First-principles data

crystal & symmetry & method & result \\
\hline
AcB₄O₁₂V₃ & R3, #146 & r2SCAN+U & hole mass (in the ab plane) 18 m_e; hole mass (along c) 11 m_e \\
MgO₂₀P₄V₄ & P1̄, #2 & r2SCAN+U & hole mass (at 33° from the normal to the bc plane) 8.0 m_e \\
Cl₄CoTl₂ & P2₁/m, #11 & r2SCAN+U+rVV10 & hole mass (at 2° from a) 1.5 m_e; hole mass (at 2° from the normal to the ab plane) 16 m_e; hole mass (along b) 27 m_e \\
ZnNi3B4O10 & P1 & r2SCAN+U & hole mass (at 8° from a) 15 m_e; hole mass (at 24° from [011]) 20 m_e; hole mass (at 5° from [11−1]) 45 m_e \\
C₁₂H₁₄N₂OS & P1̄, #2 & r2SCAN+rVV10 & hole mass (at 18° from b) 4.2 m_e; hole mass (at 12° from [10−1]) 20 m_e; hole mass (at 27° from [111]) 32 m_e \\
HfPu₂Rb₂Se₆ & C2/m, #12 & r2SCAN+rVV10 & hole mass (along a) 0.29 m_e; hole mass (along b) 0.98 m_e; hole mass (normal to the ab plane) 27 m_e \\
LiMgO₄Sb & Imma, #74 & r2SCAN & hole mass (along a) 2.0 m_e; hole mass (along c) 12 m_e; hole mass (along b) 18 m_e \\
Sr7SnN6 & Pbcn & r2SCAN & hole mass (along c) 4.9 m_e; hole mass (along b) 8.7 m_e; hole mass (along a) 10 m_e \\